Simulation summary

Within RPBE, BaAuSn₃(112) (space group I4mm) is found to have a RPBE ΔE_ads(*H) of 0.29 eV, a ΔE_ads(OH) at the RPBE level of -0.24 eV and a RPBE adsorption energy difference ΔE_H − ΔE_OH of 0.53 eV.
CuGeAsSe(0001) (space group R3m) was studied in RPBE, where its RPBE ΔE_ads(*H) equals 0.41 eV, its RPBE ΔE_ads(*S) equals 0.57 eV and its hydrogen adsorption energy minus sulfur adsorption energy calculated with the RPBE functional equals -0.15 eV.
The (0001) surface of Co5Al (space group P-62m) was studied in RPBE, where its RPBE ΔE_ads(*H) equals -0.46 eV.
Within RPBE, Ni2TiSi (space group Pnma) is found to have a RPBE ΔE_ads(*H) of -0.55 eV.
Within RPBE, Ta₄Mo₃Rh(001) (space group Pmmm) is found to have a RPBE ΔE_ads(*H) of -0.773 eV.
The (11-20) surface of HgCdTe2 (space group R3m) was studied in RPBE (remark: relaxed again to a volume 10% larger than its try's), where its RPBE ΔE_ads(*H) equals 1.11 eV.
Sc₄AsTe₃(201) (space group Cmmm) was studied in RPBE, where its RPBE ΔE_ads(*H) equals 0.14 eV, its ΔE_ads(OH) at the RPBE level equals -1.34 eV and its RPBE adsorption energy difference ΔE_H − ΔE_OH equals 1.49 eV.
MnZn₂(116) (space group I4₁/amd) was studied in RPBE, where its RPBE ΔE_ads(*H) equals -0.44 eV, its ΔE_ads(OH) at the RPBE level equals -0.57 eV and its RPBE adsorption energy difference ΔE_H − ΔE_OH equals 0.13 eV.